DFT results

transition-state theory on ωB97M-V//r2SCAN+rVV10 predicts that the reaction HfCl4 → HfCl3* + Cl* at a full inhibitor layer of imidazole (bound by imidazole + OH* → C3H3N2* + H2O; 3.3 per nm²) on amorphous HfO2 with 6.7 OH per nm² (1.19 nm² cell, gas at 10 Pa) (remark: not checked against measurements; from a constrained structure, not a true saddle; one patch of a glass that a learned potential made; with estimated vibrations) has a log10 of the rate constant of the reaction from the adsorbed state in s⁻¹ (250 °C) of 6.0.
transition-state theory on optB88-vdW//r2SCAN+rVV10 predicts that the reaction Hf(NMe2)4 → HfC6H18N3* + C2H6N* (Hf(NMe2)4 = tetrakis(dimethylamido)hafnium) at a full inhibitor layer of butanethiol (bound by BuSH → C4H9S* + ½ H2; 5.0 per nm²) on O-precovered Mo(110) (θ = 0.5 ML, threefold hollows, 2×1 structure) (10 Pa gas pressure, 1.82 nm² cell) (remark: not checked against measurements; from a constrained structure, not a true saddle; the inhibitors move aside, over an unknown barrier; with estimated vibrations) has a log10 of the rate constant of the reaction from the adsorbed state in s⁻¹ (250 °C) of -52.7.
transition-state theory on rev-vdW-DF2//r2SCAN+rVV10 gives the reaction MoCl5 → MoCl4* + Cl* at a full inhibitor layer of butanethiol (bound by BuSH → C4H9S* + ½ H2; 5.9 per nm²), less one molecule per cell, on bare (100) face of copper (10 Pa gas pressure, 1.01 nm² cell) (remark: not checked against measurements; an inhibitor lifts off the surface, over an unknown barrier; from a constrained structure, not a true saddle; includes a rearrangement of the surface; the adsorbed precursor is ionized, so this holds only at about one per cell; the inhibitors move aside, over an unknown barrier; the reference layer relaxed to a lower form; the top may be a constrained point on the way into the layer; with estimated vibrations) a log10 of the rate constant of the reaction from the adsorbed state in s⁻¹ (400 °C) of -0.5.
transition-state theory on optB88-vdW//r2SCAN+rVV10 predicts that the reaction [C8H17O3P]H* + MoCl5 → [C8H17O3P]MoCl4* + HCl at a full inhibitor layer of octylphosphonic acid (bound by OctPO3H2 + OH* → PC8H18O3* + H2O; 4.1 per nm²), less one molecule per cell, on amorphous SiO2 with 4.1 OH/nm² (10 Pa gas pressure, 1.45 nm² cell) (remark: not checked against measurements; from a constrained structure, not a true saddle; one patch of a glass that a learned potential made; the products lie above the transition state; the reference layer relaxed to a lower form; the slab has a lower form; with estimated vibrations) has a log10 of the rate constant of the reaction from the adsorbed state in s⁻¹ (400 °C) of 2.3.
transition-state theory on rev-vdW-DF2//r2SCAN+rVV10 gives the reaction [C5H4N]H* + HfCl4 → [C5H4N]HfCl3* + HCl at a full inhibitor layer of pyridine (bound by pyridine → C5H4N* + H*; 2.0 per nm²) on amorphous MoO3 with 4.1 OH per nm² (a model of molybdenum's native oxide) (1.46 nm² cell, gas at 10 Pa) (remark: not checked against measurements; from a constrained structure, not a true saddle; its electronic state is in doubt; one patch of a glass that a learned potential made; with estimated vibrations) a log10 of the rate constant of the reaction from the adsorbed state in s⁻¹ (250 °C) of -5.2.
transition-state theory on optB88-vdW//r2SCAN+rVV10 gives the reaction [C6H5N]H* + SiH(NMe2)3 → [C6H5N]SiH(NMe2)2* + HNMe2 (SiH(NMe2)3 = tris(dimethylamino)silane) at a full inhibitor layer of aniline (bound by aniline → C6H6N* + ½ H2; 2.7 per nm²) on bare (110) face of tungsten (10 Pa gas pressure, 1.48 nm² cell) (remark: not checked against measurements; with estimated vibrations) a log10 of the rate constant of the reaction from the adsorbed state in s⁻¹ (250 °C) of -9.2.
transition-state theory on rev-vdW-DF2//r2SCAN+rVV10 gives the reaction Ru(tmm)(CO)3 → C7H5O3Ru* + H* (by C-H scission; Ru(tmm)(CO)3 = tricarbonyl(trimethylenemethane)ruthenium) at a full inhibitor layer of phenol (bound by phenol → C6H5O* + ½ H2; 2.5 per nm²) on bare (0001) face of ruthenium (10 Pa gas pressure, 1.57 nm² cell) (remark: not checked against measurements; with estimated vibrations) a log10 of the rate constant of the reaction from the adsorbed state in s⁻¹ (250 °C) of -7.9.
transition-state theory on optB88-vdW//r2SCAN+rVV10 gives the reaction MoO2Cl2 → MoO2Cl* + Cl* at a full inhibitor layer of aniline (bound by aniline → C6H6N* + ½ H2; 3.9 per nm²) on bare cubic TaN(100), distorted (10 Pa gas pressure, 1.54 nm² cell) (remark: not checked against measurements; a surface atom is drawn up, over an unknown barrier; from a constrained structure, not a true saddle; its electronic state is in doubt; the adsorbed precursor is ionized, so this holds only at about one per cell; the ideal slab's distortion is peculiar to this cell; the top may be a constrained point on the way into the layer; with estimated vibrations) a log10 of the rate constant of the reaction from the adsorbed state in s⁻¹ (400 °C) of 5.5.
transition-state theory on rev-vdW-DF2//r2SCAN+rVV10 predicts that the reaction HfCp2Cl2 → Hf(C5H5)Cl2* + C5H5* (with further changes of bonds; HfCp2Cl2 = dichlorobis(cyclopentadienyl)hafnium) on disordered RuO2/Ru(0001) with 3.8 OH nm⁻², a stand-in for ruthenium's native oxide (10 Pa gas pressure, 1.57 nm² cell) (remark: this method missed its lab check on sticking probabilities; a lower path may exist; includes a rearrangement of the surface; its electronic state is in doubt; one patch of a glass that a learned potential made; other bonds change too; with estimated vibrations) has a log10 of the rate constant of the reaction from the adsorbed state in s⁻¹ (250 °C) of 4.5.
transition-state theory on rev-vdW-DF2//r2SCAN+rVV10 predicts that the reaction Si-H* + Ru(tmm)(CO)3 → Si-Ru(CO)3(tmm·H)* (Ru(tmm)(CO)3 = tricarbonyl(trimethylenemethane)ruthenium) on Si(100)-(2×1), with one NH2 and one H on each dimer, and every NH2 on the same side of the row (1.18 nm² cell, gas at 10 Pa) (remark: this method missed its lab check on sticking probabilities; from a constrained structure, not a true saddle; with estimated vibrations) has a log10 of the rate constant of the reaction from the adsorbed state in s⁻¹ (250 °C) of -3.8.
transition-state theory on optB88-vdW//r2SCAN+rVV10 predicts that the reaction [C3H5O]* + Ru(tmm)(CO)3 → [C3H5O]Ru(tmm)(CO)2* + CO (Ru(tmm)(CO)3 = tricarbonyl(trimethylenemethane)ruthenium) at a full inhibitor layer of acetone (bound by acetone → C3H5O* + ½ H2; 3.4 per nm²) on pristine TiN(100) (10 Pa gas pressure, 1.78 nm² cell) (remark: not checked against measurements; a higher saddle may lie on the way; from a constrained structure, not a true saddle; its electronic state is in doubt; the constraint may raise the top; the true top may be higher; with estimated vibrations) has a log10 of the rate constant of the reaction from the adsorbed state in s⁻¹ (250 °C) of -14.3.
transition-state theory on rev-vdW-DF2//r2SCAN+rVV10 predicts that the reaction MoF6 → MoF5* + F* at a full inhibitor layer of butylphosphonic acid (bound by BuPO3H2 + OH* → PC4H10O3* + H2O; 5.4 per nm²), less one molecule per cell, on amorphous Al2O3 with 7.2 OH/nm² (10 Pa gas pressure, 1.11 nm² cell) (remark: not checked against measurements; a higher saddle may lie on the way; an unconfirmed saddle; one patch of a glass that a learned potential made; the reference layer relaxed to a lower form; the slab has a lower form; with estimated vibrations) has a log10 of the rate constant of the reaction from the adsorbed state in s⁻¹ (400 °C) of 1.6.
transition-state theory on rev-vdW-DF2//r2SCAN+rVV10 predicts that the reaction O-[C3H9Si]* + Ru(EtCp)2 → O-Ru(EtCp)* + [C3H9Si]EtCp (Ru(EtCp)2 = bis(ethylcyclopentadienyl)ruthenium) at a full inhibitor layer of (dimethylamino)trimethylsilane (bound by SiMe3(NMe2) + H* → SiC3H9* + C2H7N; 2.5 per nm²), less one molecule per cell, on amorphous Si2N2O with 1.7 NH2, 3.4 OH and 3.4 NH per nm² (1.18 nm² cell, gas at 10 Pa) (remark: not checked against measurements; a higher saddle may lie on the way; from a constrained structure, not a true saddle; its edge-sharing tetrahedra may be unusually reactive; one patch of a glass that a learned potential made; the slab has a lower form; with estimated vibrations) has a log10 of the rate constant of the reaction from the adsorbed state in s⁻¹ (250 °C) of -24.9.
transition-state theory on optB88-vdW//r2SCAN+rVV10 gives the reaction Ru(C5H5)Et(CO)2* + H2 → RuH(C5H5)(CO)2* + C2H6 on amorphous Si3N4 with 4.3 NH2 and 4.3 NH per nm², carrying the product of RuCpEt(CO)2 → RuC9H10O2* (with new covalent bonds) (10 Pa gas pressure, 1.16 nm² cell) (remark: not checked against measurements; a higher saddle may lie on the way; an approximate top, which may be no true saddle; its edge-sharing tetrahedra may be unusually reactive; one patch of a glass that a learned potential made; the adsorbed and transition states count from slightly different forms of the surface; the reference surface relaxed to a lower form; the slab has a lower form; with estimated vibrations) a log10 of the rate constant of the reaction from the adsorbed state in s⁻¹ (250 °C) of -7.0.
transition-state theory on HSE06-D3(BJ)//r2SCAN+rVV10 predicts that the reaction Si-H* + MoF6 → Si-MoF5* + HF on 4H-SiC(0001):H (one Si–H bond per topmost Si) (10 Pa gas pressure, 0.98 nm² cell) (remark: r2SCAN+rVV10 missed its lab check on sticking probabilities; an electron probably moves on adsorption; its electronic state is in doubt; on the hexagonally stacked one of this polytype's two terraces; with estimated vibrations) has a log10 of the rate constant of the reaction from the adsorbed state in s⁻¹ (250 °C) of -9.8.
transition-state theory on rev-vdW-DF2//r2SCAN+rVV10 gives the reaction PH2(tBu) → PH2* + tBu* (PH2(tBu) = (tert-butyl)phosphine) on bare Ge(100), with buckled dimers (p(2×2)) (1.28 nm² cell, gas at 10 Pa) (remark: this method missed its lab check on sticking probabilities; a higher saddle may lie on the way; a lower path may exist; a structure isn't fully relaxed; an approximate top, which may be no true saddle; with estimated vibrations) a log10 of the rate constant of the reaction from the adsorbed state in s⁻¹ (250 °C) of -5.5.
transition-state theory on ωB97M-V//r2SCAN+rVV10 predicts that the reaction MoOF3* + H2 → MoHF3(OH)* on a-WO3:OH (4.1 nm⁻², W native-oxide model) after MoOF4 chemisorption, O-H* + MoOF4 → O-MoOF3* + HF (10 Pa gas pressure, 1.46 nm² cell) (remark: not checked against measurements; from a constrained structure, not a true saddle; one patch of a glass that a learned potential made; the precursor's own reaction is doubtful; with estimated vibrations) has a log10 of the rate constant of the reaction from the adsorbed state in s⁻¹ (250 °C) of -10.3.
transition-state theory on ωB97M-V//r2SCAN+rVV10 predicts that the reaction Ru(acac)2(CO)2 → RuC12H14O6* (in which its C bonds to the surface's O; Ru(acac)2(CO)2 = bis(acetylacetonato)dicarbonylruthenium) on hydroxylated (-111) surface of monoclinic ZrO2, with 4.5 bridging OH groups per nm² (10 Pa gas pressure, 1.33 nm² cell) (remark: r2SCAN+rVV10 missed its lab check on sticking probabilities; crowded by its periodic images; includes a rearrangement of the surface; the adsorbed molecule has a nearly broken bond; the saddle may be that of another motion; with estimated vibrations) has a log10 of the rate constant of the reaction from the adsorbed state in s⁻¹ (250 °C) of -12.6.
transition-state theory on rev-vdW-DF2//r2SCAN+rVV10 gives the reaction [C4H9S]* + MoO2Cl2 → Cl* + [C4H9S]MoO2Cl at a full inhibitor layer of butanethiol (bound by BuSH + OH* → C4H9S* + H2O; 5.7 per nm²), less one molecule per cell, on w-CoO(0001) with a bridging OH density of 5.7 × 10¹⁴ cm⁻² (Co native oxide model) (10 Pa gas pressure, 1.40 nm² cell) (remark: not checked against measurements; from a constrained structure, not a true saddle; its electronic state is in doubt; the top may be a constrained point on the way into the layer; this method nearly closes the oxide's gap; with estimated vibrations) a log10 of the rate constant of the reaction from the adsorbed state in s⁻¹ (400 °C) of 3.9.
transition-state theory on rev-vdW-DF2//r2SCAN+rVV10 predicts that the reaction HfCp2Me2 → C12H15Hf* + H* (by C-H scission; HfCp2Me2 = bis(cyclopentadienyl)dimethylhafnium) on bare (0001) face of cobalt (10 Pa gas pressure, 0.84 nm² cell) (remark: this method missed its lab check on sticking probabilities; crowded by its periodic images) has a log10 of the rate constant of the reaction from the adsorbed state in s⁻¹ (250 °C) of 12.8 and a log10 of the reaction probability per collision (250 °C) of 0.0.